crystal & system & theory & remark & result \\
\hline
polar orthorhombic (Pca21) Hf0.5Zr0.5O2 with Zn on 3.12% of the cation sites and compensating vacancies on 1.56% of the O sites & ε = +2% (biaxial), (111) film, Zr16Hf15ZnO63 SQS supercell, uniform P reversal along the tetragonal-mediated path & LDA & not checked against measurements; the tetragonal structure is distorted & energy barrier to polarisation reversal, ΔEb 26.3 meV per formula unit; end-point energy difference of the switching path (final minus initial) at fixed dopant arrangement 4.3 meV per formula unit; half the switched polarization along c 46.8 μC/cm2 \\
polar o-ZrO2 co-doped on the cation sublattice with Y (6.25%) and V (6.25%) & stress-free, one Zr28Y2V2O64 SQS, most favourable unconstrained ferroelectric reversal path identified in a cell of 32 f.u. & r2SCAN+rVV10 & not checked against measurements; the path passes a structure below both polar states; its saddle is one of uniform reversal & energy barrier to polarisation reversal, ΔEb 1.2 meV per formula unit \\
polar orthorhombic (Pca21) ZrO2 with C on 1.56% of the anion sites and compensating vacancies on 1.56% of the O sites & stress-free, Zr32CO62 cell, uniform polarization reversal with the polar and spacer layers swapping roles & LDA & not checked against measurements & energy barrier to polarisation reversal, ΔEb 28.5 meV per formula unit; end-point energy difference of the switching path (final minus initial) at fixed dopant arrangement 17.3 meV per formula unit; half the switched polarization along c 50.3 μC/cm2 \\
polar orthorhombic (Pca21) Hf0.25Zr0.75O2 with Ti on 3.12% of the cation sites & stress-free, one quasi-random Zr24Hf7TiO64 cell, uniform polarization reversal with the polar and spacer layers swapping roles & r2SCAN & not checked against measurements; another path to the same state is lower & energy barrier to polarisation reversal, ΔEb 63.6 meV per formula unit \\
wurtzite GaN with Mg on 8.33% of the cation sites and Zr on 8.33% of the cation sites & (0001) film at +2% biaxial strain, one quasi-random Ga40Mg4Zr4N48 cell, lowest unconstrained path found for polarization reversal in 48 formula units & HSE06 on r2SCAN+rVV10 geometries & not checked against measurements & energy barrier to polarisation reversal, ΔEb 87.0 meV per formula unit \\
wurtzite AlN with Ca on 8.33% of the cation sites and Ti on 8.33% of the cation sites & (0001) film at -3% biaxial strain, one quasi-random Al40Ca4Ti4N48 cell, uniform polarization reversal through the layered hexagonal structure & HSE06 on r2SCAN+rVV10 geometries & not checked against measurements & energy barrier to polarisation reversal, ΔEb 607.0 meV per formula unit \\
Hf0.5Zr0.5O2 in the polar orthorhombic Pca2_1 phase & (101) film with εxx = εyy = +2% in the film plane, one Hf16Zr16O64 SQS supercell, homogeneous reversal via space group Pbcm, O atoms traversing the cation planes & PBEsol & not checked against measurements & energy barrier to polarisation reversal, ΔEb 182.5 meV per formula unit; half the switched polarization along c 70.1 μC/cm2 \\
aluminum- and scandium-doped Pca2_1 Hf0.5Zr0.5O2 with the two dopants on 3.12% and 3.12% of the cation sites respectively and 1.56% of the O sites vacant for charge compensation & stress-free, one SQS (Hf15Zr15AlScO63), homogeneous switching, polar layers become spacers and spacers become polar & PBEsol & not checked against measurements; another path to the same state is lower & energy barrier to polarisation reversal, ΔEb 85.3 meV per formula unit \\
polar orthorhombic (Pca21) Hf0.25Zr0.75O2 with Y on 6.25% of the cation sites and compensating vacancies on 1.56% of the O sites & stress-free, one SQS (Zr23Hf7Y2O63), homogeneous switching, polar layers become spacers and spacers become polar & r2SCAN & not checked against measurements & energy barrier to polarisation reversal, ΔEb 37.4 meV per formula unit; end-point energy difference of the switching path (final minus initial) at fixed dopant arrangement 14.7 meV per formula unit; half the switched polarization along c 46.1 μC/cm2 \\
wurtzite-structure AlN containing 4.17 at.% strontium and 4.17 at.% silicon relative to total cations & stress-free, one Al44Sr2Si2N48 SQS, most favourable unconstrained ferroelectric reversal path identified in a cell of 48 f.u. & LDA & not checked against measurements & energy barrier to polarisation reversal, ΔEb 92.2 meV per formula unit \\
polar orthorhombic (Pca21) Hf0.5Zr0.5O2 with Ba on 3.12% of the cation sites and compensating vacancies on 1.56% of the O sites & (001) film at +1% biaxial strain, one quasi-random Zr16Hf15BaO63 cell, uniform polarization reversal with the polar and spacer layers swapping roles & r2SCAN & not checked against measurements & energy barrier to polarisation reversal, ΔEb 27.8 meV per formula unit; end-point energy difference of the switching path (final minus initial) at fixed dopant arrangement 20.1 meV per formula unit; half the switched polarization along c 43.2 μC/cm2 \\
wurtzite-structure Al0.75Sc0.25N containing 4.17 at.% zinc and 4.17 at.% zirconium relative to total cations & zero stress, one Al32Sc12Zr2Zn2N48 SQS supercell, coherent switching path through the planar layered-hexagonal structure & HSE06 on r2SCAN+rVV10 geometries & not checked against measurements & energy barrier to polarisation reversal, ΔEb 97.9 meV per formula unit \\
wurtzite BeO with Zn on 16.7% of the cation sites & stress-free, one quasi-random Be40Zn8O48 cell, lowest unconstrained path found for polarization reversal in 48 formula units & LDA & not checked against measurements & energy barrier to polarisation reversal, ΔEb 62.9 meV per formula unit \\
polar orthorhombic (Pca21) ZrO2 with Mg on 6.25% of the cation sites and compensating vacancies on 3.12% of the O sites & (001) epitaxial film, 0% biaxial strain, alloy modeled by one Zr30Mg2O62 SQS, polarization reversal of 32 formula units along the lowest path found without constraints & r2SCAN & not checked against measurements; the polar phase is strongly distorted; its saddle is one of uniform reversal & energy barrier to polarisation reversal, ΔEb 13.1 meV per formula unit \\
polar orthorhombic (Pca21) ZrO2 with Zn on 3.12% of the cation sites and compensating vacancies on 1.56% of the O sites & (111) film, +2% biaxial strain, Zr31ZnO63 SQS cell, homogeneous polarization switching with polar and spacer layers interchanged & LDA & not checked against measurements & energy barrier to polarisation reversal, ΔEb 24.9 meV per formula unit; end-point energy difference of the switching path (final minus initial) at fixed dopant arrangement 13.4 meV per formula unit; half the switched polarization along c 46.2 μC/cm2 \\
polar orthorhombic ZrO2 with Ce substituting for 12.5% of the cations & (111) epitaxial film, 0% biaxial strain, alloy modeled by one Zr28Ce4O64 SQS, polarization reversal of 32 formula units along the lowest path found without constraints & r2SCAN & not checked against measurements & energy barrier to polarisation reversal, ΔEb 21.8 meV per formula unit \\
wurtzite ZnO with Si on 4.17% of the cation sites and compensating vacancies on 4.17% of the cation sites & stress-free, one quasi-random Zn44Si2O48 cell, lowest unconstrained path found for polarization reversal in 48 formula units & HSE06 on r2SCAN+rVV10 geometries & not checked against measurements & energy barrier to polarisation reversal, ΔEb 29.5 meV per formula unit \\
wurtzite-structure AlN containing 8.33 at.% magnesium and 8.33 at.% hafnium relative to total cations & (0001) layer under equibiaxial strain of +3%, one Al40Mg4Hf4N48 special quasi-random cell, domain-wall-free polarity inversion through the h-BN-like layered structure & HSE06 on r2SCAN+rVV10 geometries & not checked against measurements & energy barrier to polarisation reversal, ΔEb 135.3 meV per formula unit \\
polar o-Hf0.5Zr0.5O2 co-doped on the cation sublattice with Al (6.25%) and Ta (6.25%) & (001) film, 0% biaxial strain, Hf14Zr14Al2Ta2O64 SQS cell, homogeneous polarization switching with polar and spacer layers interchanged & r2SCAN & not checked against measurements & energy barrier to polarisation reversal, ΔEb 34.5 meV per formula unit; end-point energy difference of the switching path (final minus initial) at fixed dopant arrangement 9.7 meV per formula unit; half the switched polarization along c 45.1 μC/cm2 \\
wz-Zn0.67Mg0.33O with a cation-site Sr concentration of 4.17% & stress-free, one Zn30Mg16Sr2O48 SQS, most favourable unconstrained ferroelectric reversal path identified in a cell of 48 f.u. & r2SCAN+rVV10 & not checked against measurements & energy barrier to polarisation reversal, ΔEb 54.4 meV per formula unit \\
ZrO2 in the polar orthorhombic Pca2_1 phase & (101) film, -2% biaxial strain, homogeneous switching via the tetragonal phase & HSE06 on r2SCAN+rVV10 geometries & not checked against measurements & energy barrier to polarisation reversal, ΔEb 37.5 meV per formula unit \\
polar orthorhombic (Pca21) HfO2 with Sc on 6.25% of the cation sites and H on 3.12% of the anion sites & stress-free, one quasi-random Hf30Sc2O62H2 cell, uniform polarization reversal with oxygen crossing the cation planes, through Pbcm & PBEsol & not checked against measurements & energy barrier to polarisation reversal, ΔEb 159.2 meV per formula unit; end-point energy difference of the switching path (final minus initial) at fixed dopant arrangement -0.1 meV per formula unit; half the switched polarization along c 66.5 μC/cm2 \\
wurtzite GaN with Li on 8.33% of the cation sites and P on 8.33% of the cation sites & stress-free, one quasi-random Ga40Li4P4N48 cell, lowest unconstrained path found for polarization reversal in 48 formula units & HSE06 on r2SCAN+rVV10 geometries & not checked against measurements & energy barrier to polarisation reversal, ΔEb 69.5 meV per formula unit \\
polar orthorhombic Hf0.75Zr0.25O2 with Ge substituting for 3.12% of the cations & zero stress, single Hf23Zr8GeO64 SQS, homogeneous polarization switching via Pbcm, O ions crossing the cation planes & r2SCAN+rVV10 & not checked against measurements & energy barrier to polarisation reversal, ΔEb 158.8 meV per formula unit; end-point energy difference of the switching path (final minus initial) at fixed dopant arrangement -0.4 meV per formula unit; half the switched polarization along c 72.0 μC/cm2 \\